| formula | space group | system | functional | isomer shift against Ru metal (Ru) [mm/s] | quadrupole coupling (Ru) [mm/s] | field gradient Vzz (Ru) [×10²¹ V/m²] | field gradient's asymmetry (Ru) |
|---|---|---|---|---|---|---|---|
| Ba2NdO6Ru | C2/m | 99Ru nuclear gamma resonance (NGR) spectrum | r2SCAN | 0.09 | 0.02 | 0.26 | 0.12 |